In₄Pt₄Sr₃ (No. 71) by r2SCAN => formation enthalpy -0.85 eV/atom
MoHfLi₂O₆ (No. 7) by r2SCAN => formation enthalpy -2.65 eV/atom
CoLa₂ (No. 12) by r2SCAN => formation enthalpy 0.00 eV/atom
α-hafnium, treated as non-magnetic by r2SCAN+rVV10 => formation enthalpy 0.00 eV/atom